First-principles data

A sheet of MnPS3 was studied in PBEsol (remark: not the ground state), where its unit-cell parameter a equals 5.921 Å, its mean NN distance equals 2.143 Å, its geometric thickness (center to center of the outermost atoms) equals 3.170 Å and its mean interatomic distance between phosphorus and its 4 nearest neighbouring atoms equals 2.085 Å.

Within MACE-MPA-0 (machine-learned potential), neutral interstitial Mg in ordered Mg0.5Zn0.5Ag3 (P4/mmm, no. 123) (pure-element reservoirs, 32-atom supercell) is found to have a defect formation enthalpy ΔH_f of 0.93 eV.

IrCo2 (C2/c) was studied in PBE, where its net magnetization equals 1.15 μB/atom.

An Ag atom occupying a Ti lattice site in TiNbRu2 (P4/mmm, no. 123) (25% Ag-doped, under +1% (001) epitaxial strain) was studied in PBE (remark: doubtful), where its density of states within about 0.4 eV of the Fermi energy equals 0.493 states/eV per atom.

Within HSE06, a nanosheet of 1T-HfS2 (number of layers: 2) is found to have an EA of 4.95 eV.

Within PBEsol, the (10-10) surface of hcp Y (P63/mmc) (9.3 Å film) is found to have a density of states within about 0.2 eV of the Fermi energy of 1.984 states/eV per atom.

Within PBE, a neutral vacant P site in ordered Ga0.5Al0.5P (P-4m2, no. 115) (32-atom host supercell) (remark: doubtful) is found to have a total spin moment per cell of 0.448 Bohr magnetons and a maximum local spin moment of 0.045 Bohr magnetons.

Within PBE, a (100)-oriented surface of TiW2 (C2/m, no. 12) (11.8-Å-thick slab) is found to have a density of states within about 0.2 eV of the Fermi energy of 1.103 states/eV per atom.

Within PBEsol, the (100) surface of LaCu2Ge2 (I4/mmm) (6.3 Å film) is found to have a calculated energy gap of 0.00 eV.

Within LDA, Pb5SnO6 (Pm, no. 6) is found to have a m_e* of 0.29 m0.

Within PET-MAD-S 1.6 (machine-learned potential), Hf3Nb5C2N6 (Amm2, no. 38) (remark: doubtful: the cell and its end members may not have kept one structure) is found to have a Hf3Nb5N8–Hf3Nb5C8 mixing energy (Amm2 endmembers as reference) of -24.84 meV atom⁻¹.

Within PBEsol, the (11-20) surface of LaY (R3m) (3.7 Å film) (remark: doubtful: it includes the strain energy of another functional's geometry) is found to have an E_surf of 1.26 J/m².

A Sc atom occupying a Zr lattice site in ZrTa2C3 (P-3m1, no. 164) (sublattice concentration 1/4) was studied in PBEsol, where its unit-cell parameter a equals 3.181 Å, its cell parameter along the c axis equals 7.831 Å, its ⟨d_NN⟩ (dopant site, 6-fold coordination) equals 2.304 Å and its per-atom volume change ΔV/V_0 equals -0.449 %.

A (100)-oriented surface of ordered In0.5Al0.5N (Pna21, no. 33) (8.6-Å-thick slab) was studied in PBEsol, where its E_surf equals 1.76 J/m².

Within r2SCAN, a (10-10)-oriented surface of Sn3PtTe8 (P-3m1, no. 164) (3.7-Å-thick slab) (remark: doubtful: the gap is so narrow that the bands may be crossed or inverted) is found to have a calculated direct band gap of 0.441 eV.

A P atom occupying a S lattice site (next to 1 Mo and 2 W) in ordered W0.5Mo0.5S0.5Se1.5 (Cm, no. 8) (sublattice concentration 1/4) was studied in rev-vdW-DF2, where its calculated largest gap near E_F equals 0.498 eV and its calculated ε(lowest unoccupied) − ε(highest occupied) equals 0.000 eV.